Simulation summary

| crystal | space group | method | calculated minimum direct band gap [eV] |
|---|---|---|---|
| ScHO2 | P21/m | PBE0 | 6.700 |
| PbAl2ZrO6 | R32 | HSE06@PBE | 4.468 |